Simulation summary

- hexagonal-diamond Ge in P63/mmc, #194, +3.6% biaxial (0001) strain at constant perpendicular cell length: PBEsol calculated band gap 0.00 eV
- zinc-blende SiSn: revTPSS (remark: doubtful: it includes the strain energy of another functional's geometry) ΔHf 0.16 eV/atom
- MgHfH3 in Cmcm, #63: PET-OMAD-S (machine-learned potential) ΔHf -0.24 eV/atom
- SnSi2O6 in C222, #21: PET-OMat-S (machine-learned potential) V/N 16.5 A^3/atom